Calculated properties

r²SCAN ΔSCF on r²SCAN+rVV10 geometries gives an N atom (in C8H24N4Ta; bonded to 2 C and Ta; N-C 1.44 to 1.46 Å, N-Ta 2.04 Å) of reacted Ta(NMe2)5 (split into C8H24N4Ta (on Rh) and C2H6N (on Rh)) on clean Rh(111) surface (surface coverage 1.01 nm⁻²) (remark: not checked against measurements; other products may be lower) a core-level N 1s binding-energy shift (relative to N bonded to 2 C and Ta in gaseous Ta(NMe2)5, a mean over 5 such atoms, after adding the adsorbate-free surface's work function) of 0.18 eV, an initial-state part of the N 1s shift (relative to N bonded to 2 C and Ta in gaseous Ta(NMe2)5, a mean over 5 such atoms, after adding the adsorbate-free surface's work function) of 2.16 eV and a final-state (screening) part of the N 1s shift (relative to N bonded to 2 C and Ta in gaseous Ta(NMe2)5, a mean over 5 such atoms, after adding the adsorbate-free surface's work function) of -1.98 eV.

r²SCAN molecular dynamics predicts that one impact of a neutral 50 eV Ar atom on α-quartz SiO2(0001) with 9.7 geminal silanols per nm², after 6.3 exchanges per nm² of OH for F (incident along the normal, aimed at a point 0.1 Å from the highest Si atom, on a line that passes 1.10 Å from F 0.1 Å above the top and 1.50 Å from O 0.4 Å below the top, slab at 0 K) (remark: one trajectory, not a mean) has a kinetic energy of the atoms that stay (at the run's end, after 312 fs) of 10.55 eV, a gain in potential energy (at the run's end, after 312 fs) of 19.97 eV and an energy carried off by the damping that stands for the surrounding solid (at the run's end, after 312 fs) of 18.84 eV.

PBEsol with a finer k-mesh on r²SCAN+rVV10 geometries predicts that a hexagonal wurtzite Al₀.₆₇Sc₀.₃₃N(0001) slab between the Ti-terminated (111) surfaces of two TiN electrodes shorted together (8 cation planes thick, ordered alloy with zigzag chains of the rarer cation, rock-salt TiN strained to fit the film, abrupt single-domain model, with Ta in place of the metal of the electrode's first plane at its top interface, at the bottom electrode) (remark: the same calculation in r2SCAN+rVV10 missed its lab check; the electrode is strained by up to 5.6%; an electrode reconstructed; includes any change in the interface's bonding) has a change in the electron barrier on polarization switching (pointing away from the electrode minus toward it) of -0.96 eV.

DFT (r2SCAN) predicts that an In atom (bonded to 5 O; 3.74 Å from the defect) at interstitial H (charge -1; as H on metal; nearest metals Zn at 1.6 Å, In at 1.9 Å, In at 2.8 Å, Ga at 3.1 Å and In at 3.4 Å) in a-In–Ga–Zn–O with cation ratio In:Ga:Zn = 3:2:1 (remark: such values missed their lab check, which had only other elements; a learned potential made the glass; usually not the lowest form at this charge; includes a lasting rearrangement of the glass; the sign means little, as η is near 1) has a quadrupole coupling C_Q of ¹¹⁵In of -138 MHz and a field-gradient asymmetry η of 0.95.

PBE0-D3(BJ)//ωB97X-D3(BJ) predicts that the product complex of the gas-phase silylation Cu(hfac)(cod) + SiH4 → Cu(SiH3)(cod) + Hhfac (singlet; Hhfac: hexafluoroacetylacetone (enol), cod: 1,5-cyclooctadiene, hfac: hexafluoroacetylacetonate) (remark: not checked against measurements) has an enthalpy at 298 K relative to the separated reactants of 82.0 kJ/mol.

DFT (r2SCAN) gives an O atom (bonded to 1 In, 1 Ga and 2 Zn; 2.75 Å from the defect) at an O vacancy with one H 2.7 Å away (charge -1; as H on metal; the missing O was bonded to 2 In and 1 Ga; the metals nearest to the vacant site are In at 1.5 Å, Ga at 1.7 Å, In at 2.9 Å, Zn at 3.2 Å and In at 3.3 Å) in a-In–Ga–Zn–O with cation ratio In:Ga:Zn = 3:1:1 (remark: such values missed their lab check; a learned potential made the glass; metals trap two of the electrons, and in HSE06 such forms are almost never as stable as charge +1; includes a lasting rearrangement of the glass) a quadrupole coupling C_Q of ¹⁷O of 3.14 MHz and a field-gradient asymmetry η of 0.69.

DFT-LDA predicts that monoclinic (P21/c) ZrO2 with N on 3.12% of the anion sites and compensating vacancies on 1.56% of the O sites (clamped to the polar phase's (001) plane at 0% biaxial strain, in its own lowest orientation, Zr32O61N2 cell) (remark: not checked against measurements) has an energy relative to the polar Pca21 film of -39.1 meV per formula unit.

PW6B95-D3(BJ) on a saddle from the learned potential OrbMol-v2 gives the metathesis reaction HfI₄ + Al(C₂H₅)₃ → Hf(C₂H₅)I₃ + Al(C₂H₅)₂I in the gas phase (remark: not checked against measurements; DFT didn't confirm this saddle) a transition-state electronic energy relative to the separated reactants (singlet path, step 2 of 2) of -64.6 kJ/mol.

rev-vdW-DF2 predicts that the reaction Al(N(CH3)2)3* → Al(N(CH3)2)2* + N(CH3)2* on Al/Sc-terminated Al3Sc(111) precovered with 2.0 (MeCp) per nm² (slab cell with a surface area of 2.03 nm²) (remark: the surface itself rearranges) has a Al-N distance in the transition state (breaking bond) of 2.81 Å, a magnitude of the transition state's imaginary frequency (rigid slab) of 76 cm-1, a net Bader charge on the adsorbate in the transition state of -1.26 e and a zero-point correction to the forward barrier of -0.04 eV.

r²SCAN molecular dynamics gives the recoil ejection of O from the surface of reconstructed clean β-Ga₂O₃(010) (25° off-normal (outward) kick at a random open azimuth to the topmost O with 2 O-Ga bonds to the surface, 9.37 eV, one trajectory, 1.37 nm² cell, 0 K) a greatest force pulling the O back of 3.89 eV/Å, a rise of the O at the greatest force of 0.89 Å, an angle of its flight from the normal (as the O comes clear) of 60 degrees, a kinetic energy of its lateral motion (as the O comes clear) of 1.57 eV, a kinetic energy of the slab (as the O comes clear) of 0.58 eV and a largest displacement in the slab (as the O comes clear) of 0.55 Å.

rev-vdW-DF2 predicts that the *Al(N(CH₃)₂)3 + *RuF₅ → *Al(N(CH₃)₂)3F + *RuF₄ step over the Al–Ru-terminated RuAl (110) facet (remark: this method puts whole depositions too far uphill) has a reaction energy (each species adsorbed separately) of -1.39 eV.

optB88-vdW//rev-vdW-DF2 predicts that the reaction cyclo[CH(SiCl)CHCHCHCH]* → cyclo[CH(Si)CHCHCHCH]* + Cl* on Si-terminated HfSi(210) (axes b < c < a) (remark: not checked against measurements) has a reaction energy (each species adsorbed separately) of 0.16 eV.